## ZrSi2N4 (space group Pm), -2% uniaxial strain along [100]
PET-OMAD-S (machine-learned potential) results
strain energy: 1.814 meV atom⁻¹
uniaxial stress σ (positive in tension): -2.308 GPa